Computed values

[HSE06] ordered Mg0.5Hg0.5Se in P-4m2, +3.6% biaxial strain in the (001) plane: average volume per atom = 28.3 Å^3/atom
[r2SCAN+D3(BJ)-ATM] SrHgO2 in P63/mmc: formation energy from the elements = -1.88 eV per atom
[r2SCAN+rVV10] omega-Fe: magnetic moment per atom = 2.82 μB per atom; vs expt.: Fe (Im-3m): saturation moment per atom = 2.22 μB (bulk)
[SevenNet-0 (machine-learned potential)] SrCaPt2Ga in Imm2 (remark: without LO-TO splitting): maximum zone-center phonon frequency (no LO-TO splitting) = 174 cm^-1
[r2SCAN] In2GaAsP2 in Cm: formation energy from the elements = -0.07 eV per atom
[r2SCAN] Y2NO in R-3m: e-ph resistivity at 300 K (I ∥ ab) = 14.03 uOhm cm, c-axis electron-phonon resistivity at 300 K = 16.12 uOhm cm, EPC constant λ = 0.421, conduction-electron mean free path at 300 K = 9.019 nm
[SevenNet-0 (machine-learned potential)] LiSr2AuO4 in P4/mmm: lowest zone-center optical phonon frequency (negative if imaginary) = 89.86 cm^-1
[PBEsol] Cs2SrH4 in I4/mmm: formation energy from the elements = -0.35 eV per atom
[TASK] D03-ordered Fe3Al: magnetic moment per atom = 1.98 μB per atom; vs expt.: saturation moment per atom = 1.3 μB
[r2SCAN] RbAgGaF5 in Pmmm: lowest zone-center optical phonon frequency (negative if imaginary) = 18.83 cm^-1, average high-frequency dielectric constant = 2.181, direction-averaged n(0) = 1.477
[r2SCAN] MgGeO3 in R32: conduction-band effective mass = 0.33 mₑ
[PBEsol] Mg2Pb3S3Se2 in R-3m: conduction-band effective mass = 0.27 mₑ